Simulation summary

| crystal | symmetry | case | method | result | measured |
|---|---|---|---|---|---|
| scheelite-type INaO4 | - | (001)-plane biaxial strain: -0.5% | DFT (PBEsol) | lattice constant a 5.313 Å; c lattice constant 11.77 Å; calculated density 4.276 g/cm3; average nearest-neighbour interatomic distance 1.911 Å; shortest Na nearest-neighbour distance 2.499 Å; longest Na–neighbour distance in the first coordination sphere 2.554 Å | unstrained INaO4 (I41/a): density 4.17 g/cm³; unstrained INaO4 (scheelite type, I41/a): a = 5.32, c = 11.93 Å |
| trigonal AuRh2 | No. 164 | - | DFT (r2SCAN) | lattice constant a 2.766 Å; c lattice constant 6.815 Å; calculated density 14.81 g/cm3; average nearest-neighbour interatomic distance 2.671 Å | - |